tetragonal (P42/nmc) HfO2 with La on 12.5% of the cation sites and Nb on 12.5% of the cation sites (stress-free, one quasi-random Hf24La4Nb4O64 cell) was studied in HSE06 on r²SCAN+rVV10 geometries (remark: not checked against measurements), where its highest filled level relative to the polar Pca21 phase's (aligned at the anions) equals -0.06 eV and its lowest empty level relative to the polar Pca21 phase's (aligned at the anions) equals 0.12 eV. Within HSE06 on r²SCAN+rVV10 geometries, m-phase HfO2 (P21/c) containing lanthanum at 3.12% and niobium at 3.12% of all cations (cell and ions relaxed to zero stress, single Hf30LaNbO64 SQS cell) (remark: not checked against measurements) is found to have a highest filled level relative to the polar Pca21 phase's (aligned at the anions) of -0.01 eV and a lowest empty level relative to the polar Pca21 phase's (aligned at the anions) of -0.08 eV. Within HSE06 on r²SCAN+rVV10 geometries, monoclinic (P21/c) HfO2 with Y on 3.12% of the cation sites and Nb on 3.12% of the cation sites (stress-free, one quasi-random Hf30YNbO64 cell) (remark: not checked against measurements) is found to have a highest filled level relative to the polar Pca21 phase's (aligned at the anions) of 0.03 eV and a lowest empty level relative to the polar Pca21 phase's (aligned at the anions) of -0.08 eV. the antipolar Pbca phase of ZrO2 with Dy substituted on 12.5% of the cation sites and 3.12% of the O sites vacant for charge compensation (cell and ions relaxed to zero stress, single Zr28Dy4O62 SQS cell) was studied in HSE06 on r²SCAN+rVV10 geometries (remark: not checked against measurements; a more distorted form of the stress-free polar phase is lower; 4f levels left out), where its highest filled level relative to the polar Pca21 phase's (aligned at the anions) equals -0.07 eV and its lowest empty level relative to the polar Pca21 phase's (aligned at the anions) equals 0.18 eV. Within HSE06 on r²SCAN+rVV10 geometries, antipolar orthorhombic (Pbca) HfO2 with Ce on 12.5% of the cation sites, with the dopants clustered on neighbouring sites (fully relaxed Hf28Ce4O64 supercell) (remark: not checked against measurements) is found to have a highest filled level relative to the polar Pca21 phase's (aligned at the anions) of -0.11 eV and a lowest empty level relative to the polar Pca21 phase's (aligned at the anions) of 0.00 eV. Within HSE06 on r²SCAN+rVV10 geometries, non-polar orthorhombic (Pbcn) Hf0.5Zr0.5O2 with Sc on 6.25% of the cation sites and F on 3.12% of the anion sites (stress-free, one quasi-random Hf15Zr15Sc2O62F2 cell) (remark: not checked against measurements) is found to have a highest filled level relative to the polar Pca21 phase's (aligned at the anions) of -0.38 eV and a lowest empty level relative to the polar Pca21 phase's (aligned at the anions) of 0.16 eV. Within HSE06 on r²SCAN+rVV10 geometries, the P21/c monoclinic phase of Hf0.5Zr0.5O2 with Dy dopants at 12.5% of cation sites and charge-neutralizing O vacancies at 3.12% of sites (cell and ions relaxed to zero stress, single Hf14Zr14Dy4O62 SQS cell) (remark: not checked against measurements; 4f levels left out) is found to have a highest filled level relative to the polar Pca21 phase's (aligned at the anions) of -0.02 eV and a lowest empty level relative to the polar Pca21 phase's (aligned at the anions) of -0.15 eV. cadmium-doped tetragonal Hf0.5Zr0.5O2 (space group P42/nmc) with Cd on 9.38% of its cation sites and compensating vacancies on 4.69% of its O sites (cell and ions relaxed to zero stress, single Zr15Hf14Cd3O61 SQS cell) was studied in HSE06 on r²SCAN+rVV10 geometries (remark: not checked against measurements; the polar phase is strongly distorted; a more distorted form of the stress-free polar phase is lower; the tetragonal cell is distorted, and is tetragonal only on average), where its highest filled level relative to the polar Pca21 phase's (aligned at the anions) equals -0.14 eV and its lowest empty level relative to the polar Pca21 phase's (aligned at the anions) equals -0.12 eV. the tetragonal P42/nmc phase of Hf0.5Zr0.5O2 with W substituting on 6.25% of the cation sublattice, charge-balanced by vacancies on 3.12% of the cation sites (cell and ions relaxed to zero stress, single Zr15Hf14W2O64 SQS cell) was studied in HSE06 on r²SCAN+rVV10 geometries (remark: not checked against measurements; the tetragonal cell is distorted, and is tetragonal only on average), where its highest filled level relative to the polar Pca21 phase's (aligned at the anions) equals -0.20 eV and its lowest empty level relative to the polar Pca21 phase's (aligned at the anions) equals 0.28 eV. cation-anion co-doped m-HfO2 (P21/c), Gd on 3.12% of cation sites, F on 1.56% of anion sites (cell and ions relaxed to zero stress, single Hf31GdO63F SQS cell) was studied in HSE06 on r²SCAN+rVV10 geometries (remark: not checked against measurements; 4f levels left out), where its highest filled level relative to the polar Pca21 phase's (aligned at the anions) equals 0.03 eV and its lowest empty level relative to the polar Pca21 phase's (aligned at the anions) equals -0.34 eV. the antipolar Pbca phase of HfO2 with Ba substituted on 9.38% of the cation sites and 4.69% of the O sites vacant for charge compensation (cell and ions relaxed to zero stress, single Hf29Ba3O61 SQS cell) was studied in HSE06 on r²SCAN+rVV10 geometries (remark: not checked against measurements; a more distorted form of the stress-free polar phase is lower), where its highest filled level relative to the polar Pca21 phase's (aligned at the anions) equals 0.01 eV and its lowest empty level relative to the polar Pca21 phase's (aligned at the anions) equals 0.30 eV. Within HSE06 on r²SCAN+rVV10 geometries, P21/c Hf0.5Zr0.5O2 with 3.12% of the cations replaced by C (cell and ions relaxed to zero stress, single Zr16Hf15CO64 SQS cell) (remark: not checked against measurements) is found to have a highest filled level relative to the polar Pca21 phase's (aligned at the anions) of 0.04 eV and a lowest empty level relative to the polar Pca21 phase's (aligned at the anions) of 0.06 eV.